First-principles data

crystal & space group & system & theory & remark & result \\
\hline
SnSe2 (tin diselenide) & - & two-dimensional crystal, under an in-plane biaxial strain of +3% & DFT (PBE) & - & strain energy Es 16.44 meV atom⁻¹; mean normal membrane stress (tension positive) 1.920 N/m \\
ordered InTe0.25Se0.25S0.5 & - & two-dimensional crystal, -1% in-plane uniaxial strain perpendicular to the shortest lattice vector & SevenNet-0 (machine-learned potential) & - & strain energy Es 0.384 meV atom⁻¹; uniaxial stress (tension positive) -0.343 N/m \\
ordered Mg0.4Zn0.6O & Imm2 & (001)-plane biaxial strain: -1% & rigid-ion Morse (force field) & - & strain energy Es 0.553 meV atom⁻¹; average in-plane normal stress (+ tensile, − compressive) -0.771 GPa \\
InGaAlSb3 & P3m1 & -1% uniaxial strain along [1-100] & DFT (PBEsol) & - & strain energy Es 0.521 meV atom⁻¹; stress along the uniaxial loading direction (positive for tension) -0.586 GPa \\
spinel cadmium indate & Fd-3m & (001)-plane biaxial strain: +0.75% & PET-MAD-S 1.6 (machine-learned potential) & - & strain energy Es 0.571 meV atom⁻¹; average in-plane normal stress (+ tensile, − compressive) 0.905 GPa \\
ordered In1.5Al0.5O3 & R3 & (0001)-plane biaxial strain: -0.8% & DFT (LDA) & - & strain energy Es 1.950 meV atom⁻¹; average in-plane normal stress (+ tensile, − compressive) -3.199 GPa \\
Co7Rh3 & P3m1 & (0001)-plane biaxial strain: -1% & PET-OMat-S (machine-learned potential) & - & strain energy Es 3.113 meV atom⁻¹; average in-plane normal stress (+ tensile, − compressive) -4.350 GPa \\
ordered Mg0.25Cd0.75S & Amm2 & uniaxially strained by -4.5% along [001] & DFT (LDA) & - & strain energy Es 3.719 meV atom⁻¹; stress along the uniaxial loading direction (positive for tension) -1.032 GPa \\
BaPbZr2O6 & I4mm & -0.5% uniaxial strain along [100] & DFT (PBEsol) & - & strain energy Es 0.266 meV atom⁻¹; stress along the uniaxial loading direction (positive for tension) -1.020 GPa \\
SnGeSiN4 & Pm & -3.6% biaxial strain in the (100) plane, other dimensions held & DFT (PBEsol) & - & strain energy Es 40.43 meV atom⁻¹; average in-plane normal stress (+ tensile, − compressive) -14.55 GPa \\
ordered Ge1.5Si1.5N4 & R3 & uniaxially strained by -1.5% along [0001] & PET-OMAD-S (machine-learned potential) & - & strain energy Es 3.081 meV atom⁻¹; stress along the uniaxial loading direction (positive for tension) -6.472 GPa \\
Y2CdP2Br2 & R3m & -1.5% biaxial strain in the (0001) plane & PET-MAD-S 1.6 (machine-learned potential) & - & strain energy Es 3.928 meV atom⁻¹; average in-plane normal stress (+ tensile, − compressive) -1.450 GPa \\
ReWO6 & - & two-dimensional crystal, under an in-plane biaxial strain of +1.2% & DFT (r2SCAN) & - & strain energy Es 5.342 meV atom⁻¹; mean normal membrane stress (tension positive) 4.023 N/m \\
Al10WNb & P312 & (0001)-plane biaxial strain: -0.75% & DFT (PBEsol) & - & strain energy Es 1.465 meV atom⁻¹; average in-plane normal stress (+ tensile, − compressive) -2.041 GPa \\
BiSbTe3 & R3m & uniaxially strained by -4.5% along [11-20] & SevenNet-0+D3(BJ) (machine-learned potential) & - & strain energy Es 6.441 meV atom⁻¹; stress along the uniaxial loading direction (positive for tension) -1.412 GPa \\
Fe2AsCl & - & sheet, -0.8% uniaxial strain along a shortest lattice vector & PET-OMat-S (machine-learned potential) & - & strain energy Es -0.040 meV atom⁻¹; uniaxial stress (tension positive) 0.029 N/m \\
ordered W0.75Mo0.25STe & P3m1 & (0001)-plane biaxial strain: +2% & rev-vdW-DF2 & doubtful & strain energy Es 10.11 meV atom⁻¹ \\
MgZnO2 & P3m1 & +3.6% biaxial strain in the (0001) plane & DFT (PBE) & - & strain energy Es 17.25 meV atom⁻¹; average in-plane normal stress (+ tensile, − compressive) 5.712 GPa \\
MoSiC2 & P6_3mc & (0001)-plane biaxial strain: +2% & SevenNet-l3i5 (machine-learned potential) & - & strain energy Es 11.90 meV atom⁻¹; average in-plane normal stress (+ tensile, − compressive) 8.021 GPa \\
ordered Ta0.25Nb0.75WMo & Cm & uniaxially strained by +3% along [100], zero transverse strain & DFT (PBE) & - & strain energy Es 16.19 meV atom⁻¹; stress along the uniaxial loading direction (positive for tension) 9.832 GPa \\
Bi3SbTe6 & - & two-dimensional crystal, uniaxial strain εxx = +0.5%, x ∥ shortest lattice vector & DFT (PBEsol) & - & strain energy Es 0.103 meV atom⁻¹; uniaxial stress (tension positive) 0.265 N/m \\
WS2 (tungsten disulfide) & P6_3/mmc & (0001)-plane biaxial strain: -1.2% & r²SCAN+D3(BJ)-ATM & - & strain energy Es 5.187 meV atom⁻¹; average in-plane normal stress (+ tensile, − compressive) -3.878 GPa \\
PbBaO2 & Pma2 & uniaxially strained by +3% along [100] & rev-vdW-DF2 & - & strain energy Es 4.458 meV atom⁻¹; stress along the uniaxial loading direction (positive for tension) 2.449 GPa \\
ZnHgSiSe2S2 & P-4 & (110)-plane biaxial strain: -3% & DFT (PBEsol) & - & strain energy Es 12.83 meV atom⁻¹; average in-plane normal stress (+ tensile, − compressive) -2.953 GPa \\